DFT results

[HISS] As1 F1 La1 Rh1 (100) surface (No. 129), 12.0 Å thick film: work function = 3.42 eV
[MACE-MPA-0 (machine-learned potential)] As1 Cu1 Te3 (No. 36): lowest optical phonon at the zone centre (negative if imaginary) = 12.45 cm⁻¹
[HISS] AgCd2AlSe4 (I-42m), (100) surface, 9.0 Å film: ionization potential = 6.77 eV
[GGA-PBEsol] Cu1 In1 S2 (11-20) surface (No. 160), 9.7 Å thick film: electron affinity = 4.62 eV [measured: Cu1 In1 S2 (chalcopyrite, I-42d): electron affinity = 4.04 eV]